Crystal & Symmetry & Functional & Formation energy [eV/atom] & expt. \\
\hline
MnRb$_{2}$Br$_{5}$ & P4/mmm, no. 123 & r2SCAN & -1.5 & - \\
WBeBa$_{2}$O$_{6}$ & Fm$\bar{3}$m, no. 225 & r2SCAN & -2.7 & - \\
Bi4NiCoO8 & P4/n & r2SCAN+U & -1.3 & - \\
Zn$_{4}$Ir$_{2}$Tm & P4$_{2}$/mnm, no. 136 & r2SCAN & -0.4 & - \\
NbBe$_{3}$N$_{3}$ & P$\bar{3}$m1, no. 164 & r2SCAN & -1.2 & - \\
HfCaCs$_{2}$Te$_{4}$ & I$\bar{4}$2m, no. 121 & r2SCAN+rVV10 & -1.3 & - \\
Zn$_{11}$Ni$_{6}$La$_{2}$ & R$\bar{3}$m, no. 166 & r2SCAN & -0.2 & - \\
Ga$_{2}$PdGd & Cmcm, no. 63 & PBE & -0.8 & - \\
CeCs$_{2}$At$_{6}$ & C2/m, no. 12 & r2SCAN+rVV10 & -1.3 & - \\
PbMnAs & P4/nmm, no. 129 & r2SCAN & -0.2 & - \\
MgSO$_{4}$ & I4$_{1}$/amd, no. 141 & r2SCAN & -2.0 & MgSO4 (orthorhombic): formation enthalpy = -1278.2 kJ/mol, or -2.2079 eV/atom (298 K) \\
CdBaSb$_{2}$ & I4/mmm, no. 139 & r2SCAN+rVV10 & -0.8 & - \\
Se$_{2}$S$_{14}$I$_{2}$ & C2/m, no. 12 & r2SCAN+D4 & 0.0 & - \\
SbBr5 & P63/mmc & optB86b-vdW & -0.3 & - \\
Al$_{2}$ZnSe$_{4}$ & Pmm2, no. 25 & HSEsol & -0.9 & - \\
AuMgCsS$_{2}$ & Cmme, no. 67 & r2SCAN & -1.2 & - \\